DFT results

GW (G0W0 from LDA) gives tetragonal BaTiO₃ (-0.5% [001] uniaxial strain) a computed smallest direct gap of 3.903 eV. As measured, unstrained BaTiO3 (P4mm) has a smallest direct gap of 3.05 eV (298 K, optical absorption).